harmonic transition-state theory on RPBE//rev-vdW-DF2 run on the reaction Ti(CH3)Cl3* + SiH3* → Ti(CH3)Cl2* + SiH3Cl* on Si-terminated C49-TiSi2(021) (axes a < c < b) (remark: the barrier may be too low, as DFT didn't follow the whole path; DFT didn't follow the whole path) finished: log₁₀(k_1/s⁻¹), forward step, per site with θ = 1 for each adsorbed reactant, T = 200 °C = -8.6, log₁₀(k_1/s⁻¹), forward step, per site with θ = 1 for each adsorbed reactant, T = 300 °C = -5.3, log₁₀(k_1/s⁻¹), forward step, per site with θ = 1 for each adsorbed reactant, T = 400 °C = -2.9
r²SCAN on HSE06 geometries run on bixbyite In₂O₃, O-Si pair (Oᵢ–Si_In), net charge +2, electron spin 1/2, host In site with 6 bonds to O averaging 2.19 Å, symmetry close to C1 finished: total spin-up minus spin-down population of the In atoms = 0.00 electrons, total spin-up minus spin-down population of the O atoms = 1.01 electrons, total spin-up minus spin-down population of the Si atoms = -0.01 electrons
DD-RSH-CAM run on ordered Hf₀.₅Zr₀.₅O₂ (P2₁), substitutional Ti on the Zr site, alloy with ordered site occupancies (remark: this method missed its lab check) finished: lowest stable charge state q = -2 e
B3LYP-D4/C-PCM with no outer waters run on aqueous [Ga(CH3N5)2(OH)2(H2O)2]⁺, octahedral, singlet, ligand bound by 2 ring N, protonated at ring N ×2; ligand, in any protonation state: 5-aminotetrazolate finished: Ga–N_ring bond distance = 2.084 Å, bond length R(Ga–OH) = 1.893 Å, Ga–O distance to the aqua ligand = 2.156 Å
DFT-HSE06 run on intact Si–O bond near the amorphous HfO₂/amorphous SiO₂ interface, 1.3 Å into the amorphous SiO2 from interface 1, total charge 0, reaction: Si-O + H2 → Si-H + H-O (remark: one path at one site in one model; not checked against measurements) finished: energy barrier from the initial state to the transition state = 3.99 eV
r²SCAN-D4/SMD//B3LYP-D4 run on aqueous reaction Si(NHSiH₃)F₂-NHSiH₃ + HF + H₃O⁺ (Si–N cleavage, silicon nitride cluster model), 3 additional explicit water molecules, 1 M preassociated etchant, alternative associative pathway, not the lowest path found (remark: this method missed its lab check; ωB97M-V's Si-N barriers are far below those from measured etch rates) finished: Gibbs free energy barrier at 25 °C (largest rise from the reactants or any preceding minimum) = 48.5 kJ mol⁻¹
DFT-r2SCAN run on amorphous multicomponent oxide with In, Ga and Zn cations in a mole ratio of 1:3:2, O vacancy holding one H (charge 0; as H on metal; the missing O was bonded to 3 Ga; nearest metals Ga at 1.8 Å, Ga at 1.8 Å, Ga at 2.0 Å, Ga at 3.5 Å and Zn at 3.5 Å) (remark: not checked against measurements; a learned potential made the glass; it may ionize in a larger cell; this form is never the stable one in HSE06) finished: rms width of the whole ESR spectrum from In, Ga and H hyperfine coupling = 78.3 mT, rms EPR linewidth ΔB_rms (whole pattern, In, Ga and H hyperfine structure, top-contributing nucleus left out) = 49.9 mT, fractional spin participation ratio in a supercell of approximately 170 atoms = 0.054
PBE0-D3(BJ) run on gas-phase reaction PH2(OiPr) → PH3 + Me2CO (remark: not checked against measurements) finished: ΔH‡_298K for a single step = 291.5 kJ mol⁻¹, single-step entropy of activation, ΔS‡, at 298 K and 1 bar = -5 J/(mol K)
rev-vdW-DF2 on r²SCAN+rVV10 geometries run on single S atom on freestanding pristine hexagonal 2L-SiO₂, at the point of landing finished: total spin moment M_s = 2 Bohr magnetons
r²SCAN-D4//ωB97X-D3(BJ) run on gas-phase ion-pair formation e⁻ + NHiPr → (CH3)2CNH⁺ + H⁻ + e⁻, parent molecule: isopropylaminyl radical (remark: not checked against measurements) finished: reaction threshold energy from thermochemistry at 0 K = 9.21 eV
scalar-relativistic r²SCAN run on free pair of neutral sodium and copper atoms, lowest electronic state located, positive if the negative end points away from Cu finished: permanent dipole moment (PDM) at R = 1 Å = -1.19 D, permanent dipole moment (PDM) at R = 1.1 Å = -2.20 D, permanent dipole moment (PDM) at R = 1.2 Å = -3.16 D, permanent dipole moment (PDM) at R = 1.3 Å = -3.45 D, permanent dipole moment (PDM) at R = 1.4 Å = -3.67 D, permanent dipole moment (PDM) at R = 1.5 Å = -3.85 D
DFT-HSE06 run on alpha-quartz SiO₂ (P3₂21), substitutional C on the O site, charge +1, spin 1/2, about C1 symmetry, nucleus: Si with 4 O at 1.59 to 1.64 Å, 4.24 Å from the atom with the most spin (remark: this charge is never the stable one) finished: Voronoi spin population of the atom = 0.003 electrons, s-orbital spin population in the atom's PAW sphere = 0.001 electrons, p-orbital spin population in the atom's PAW sphere = 0.002 electrons, N_d↑ − N_d↓ in the atom's PAW sphere = 0.001 electrons
r²SCAN+rVV10 with spin–orbit coupling run on Se on Zr's site in free-standing monolayer 1T-ZrSe2 (remark: one charge is never the lowest in HSE06 (negative U); such values missed their lab check) finished: acceptor ionization energy (-/0) = 1.06 eV, trap depth E_c − E_t (-/0) = -0.37 eV, position of the 0/-1 defect transition level relative to E_vac = -4.78 eV, trap level E_t − E_v (2-/-) = 0.80 eV, trap depth E_c − E_t (2-/-) = -0.11 eV, position of the -1/-2 defect transition level relative to E_vac = -5.03 eV
r²SCAN ΔSCF on HSE06+D3(BJ) geometries run on amorphous HfO₂ film on a monolayer of MoS₂, O atom (bonded to 3 Hf at 1.98 to 2.23 Å; 1.4 Å from the defect's centre; 4.5 Å into the amorphous HfO2 from the interface) at interstitial H (charge +1; 3.7 Å into the amorphous HfO2 from the interface) in a stack (remark: atoms' shifts narrowly missed their lab check; one small model of the interface) finished: core-level shift (CLS) of O 1s from its mean binding energy inside the pristine (defect-free) amorphous HfO₂ = 0.50 eV
HSE06 ΔSCF on r²SCAN+rVV10 geometries run on bare monoclinic HfO2(-111), C atom (bonded to 3 H and N, and to Hf of the surface) of intact adsorbed HfCp(NMe2)3, coverage 0.76 per nm² (remark: not checked against measurements) finished: C 1s BE shift with respect to C attached to 3 H and one N in the free CpHf(NMe2)3 molecule = 0.25 eV
PBE0-D3(BJ)//ωB97X-D3(BJ) run on the gas-phase dissociative ionization e⁻ + HNCO → NCO + H⁺ + 2 e⁻, parent molecule: isocyanic acid finished: reaction threshold energy from thermochemistry at 0 K = 18.29 eV
r²SCAN with semicore states run on amorphous InGaZnO₄ with a low mass density of 4.75 g cm⁻³, O atom (bonded to 2 In and 1 Ga at 1.82 to 2.11 Å) (the lower in coupling of 2 such), defect-free, melt-quenched sample 5 (remark: such values missed their lab check; a learned potential made the glass) finished: ¹⁷O quadrupolar coupling constant C_Q = 3.84 MHz
ωB97M-V//ωB97X-D3(BJ) run on gaseous InF2(CO), name: carbonyldifluoroindium (remark: not checked against measurements) finished: adiabatic electron affinity EA_ad (anion fragments into a weakly bound complex) = 3.11 eV
DD-PBE0 + transition-state theory with r²SCAN prefactors run on H_O in a-InGaO (In:Ga = 1:5), site-averaged (remark: a learned potential made the glass; not checked against measurements) finished: log10 of the hop rate (s⁻¹) for the lowest-barrier H jump between metal atoms, charge state +1, 100 °C = -7.0, log10 of the hop rate (s⁻¹) for the lowest-barrier H jump between metal atoms, charge state +1, 250 °C = -1.2, log10 of the hop rate (s⁻¹) for the lowest-barrier H jump between metal atoms, charge state +1, 400 °C = 2.0
r²SCAN+rVV10 run on adsorbate-free Ru(0001), C atom (bonded to H, N and C, and to Ru of the surface; one of 2 alike) of intact adsorbed pyridine, surface coverage 0.99 nm⁻² finished: d(C–H) = 1.09 Å, d(C–N) = 1.38 Å, bond length d(C-C) = 1.43 Å, length of the C-Ru bond to the substrate = 2.48 Å, perpendicular height above the outermost heavy atom of the adsorbate-free substrate = 2.1 Å
rev-vdW-DF2 run on HfBr₄ on the Co(0001) surface covered by one monolayer of H occupying fcc threefold hollows, 1.19 intact molecules per nm² (remark: not checked against measurements) finished: adsorption energy (negative if bound) = -0.48 eV
DFT-r2SCAN run on amorphous In-Zn oxide (In:Zn = 2:1), In atom (bonded to 5 O; to 6 O without the defect; 3.78 Å from the defect) at an O vacancy holding one H (charge -1; as H on metal; the missing O was bonded to 3 In; nearest metals In at 2.0 Å, In at 2.0 Å, In at 2.2 Å, In at 3.3 Å and In at 3.8 Å) (remark: not checked against measurements; a learned potential made the glass; the structure isn't a minimum in HSE06; it may ionize in a larger cell; metals trap two of the electrons, and in HSE06 such forms are almost never as stable as charge +1; includes a lasting rearrangement of the glass; without the cell's charged background, about 0.2 eV higher per unit of positive charge; with the core hole its sign may differ) finished: initial-state In 1s core-level binding energy shift relative to the In average in the defect-free film = 0.56 eV, initial-state In 1s core-level binding energy shift relative to the same atom in the defect-free structure = 0.46 eV
DFT-HSE06 run on α-Al₂O₃, H-Mg pair (Hᵢ–Mg_Al), charge -1, spin 1/2, about C3 symmetry, nucleus: Al with 6 O at 1.86 to 1.98 Å, 2.77 Å from the atom with the most spin, mean of 3 alike (remark: this charge is never the stable one; the isotropic part lacks core polarization) finished: a_iso(²⁷Al) = -2.68 MHz, b(²⁷Al) = (A_∥ − A_iso)/2 = 0.71 MHz
DFT-PBEsol run on β-Si3N4(0001) with 6.0 NH2 and 6.0 NH per nm², band of the antisymmetric N-H stretch of weakly hydrogen-bonded NH2 bonded to Si (2 modes per cell) at the reacting site before the step N-H* + SiMe2(NMe2)2 → N-SiMe2(NMe2)* + HNMe2, 1.5 nm² cell (remark: such values missed their lab check in r2SCAN+rVV10) finished: intensity-weighted average harmonic wavenumber = 3509 cm⁻¹
RPBE on rescaled PBEsol geometries run on CoAl (Pm-3m), free-standing 2.4 nm thick (110) film, 12 atomic layers, 300 K, current along [1-10] (remark: not checked against measurements) finished: ballistic conductance per unit width = 11.2 G₀/nm, area-normalized ballistic conductance = 0.356 ×10¹⁵ S/m², area-normalized ballistic conductance relative to bulk = 0.851, conductivity relative to bulk at the same constant relaxation time = 0.683
DFT-HSE06 run on Ge dangling bond backed by two Si and one Ge near the interface of SiO₂ on relaxed Si₀.₅Ge₀.₅(001), 0.9 Å into the Si0.5Ge0.5 from interface 1, total charge +1, reaction: Ge-H + H on an anion → bare Ge + H2 (remark: one path at one site in one model; this method missed its lab check) finished: barrier height for the reverse reaction = 0.51 eV
ωB97M-V/C-PCM//B3LYP-D4 run on reaction of CH₃C(O)OOH with GeHF₂(SiH₃) in water to give CH₃COOH and GeHF₂(OSiH₃), 1 mol dm⁻³ in pure water, undissociated forms, no explicit solvent (remark: checked against only a few measurements) finished: free-energy change ΔG from reactants to products at 25 °C = -440.9 kJ mol⁻¹
DFT-r2SCAN run on carbon as an impurity at the asymmetrical 52.2° (3 4̄ 0)//(2 1̄1 10) boundary (Σ = 75) in RuAl with the CsCl structure, lowest-energy configuration found, 4.5 solute atoms/nm² (remark: not checked against measurements; the solute changed the boundary's structure; a lower structure may exist) finished: ⟨E_seg⟩ per solute atom (from its most stable bulk RuAl site, negative if bound) = -1.23 eV
DFT-r2SCAN run on hydrogen interstitial defect in a-Ga-Zn-O, Ga/Zn = 1/5, N = 150 atoms, sample 2, E_F − E_CBM = 0, with respect to ½H₂ (remark: a learned potential made the glass; not checked against measurements) finished: formation energy at the most stable site in charge state +1 = -1.08 eV, most-stable-site formation energy (charge -1, only hydridic H counted at -1) = 0.06 eV
B2GP-PLYP-D3(BJ)//ωB97X-D3(BJ) run on gas-phase dissociation SiHMeCl → SiHMe + Cl (remark: not checked against measurements) finished: D_0 = 3.78 eV
r²SCAN ΔSCF on r²SCAN+rVV10 geometries run on hydroxylated wurtzite ZnO(0001), with 5.6 bridging OH per nm², Ga atom (in C2H6Ga; bonded to 2 C, and to 2 O of the surface) of the adsorbed product of the step O-H* + GaMe3 → O-GaMe2* + CH4, coverage 0.92 per nm² (remark: not checked against measurements; the slab has an unscreened polarization field; the product may have lower forms) finished: Ga 2p3/2 core-level shift (CLS) from gallium coordinated to 3 C in an isolated GaMe3 molecule = -3.45 eV, initial-state part of the Ga 2p3/2 shift (relative to Ga bonded to 3 C in gaseous GaMe3) = -2.32 eV, final-state (screening) part of the Ga 2p3/2 shift (relative to Ga bonded to 3 C in gaseous GaMe3) = -1.13 eV
PBEsol ΔSCF on r²SCAN+rVV10 geometries run on Si(100)-2×1 surface saturated with H–Si–Si–OH dimers, all oriented the same way within a row, C atom (in C4H8O; bonded to 2 H and 2 C; one of 2 alike) of reacted butanal (inserted into a surface Si-Si bond), surface coverage 0.85 nm⁻² (remark: not checked against measurements; other products may be lower) finished: core-level C 1s binding-energy shift (relative to C bonded to 2 H and 2 C in gaseous butanal, 1.52 and 1.52 Å from its heavy neighbours) = -1.44 eV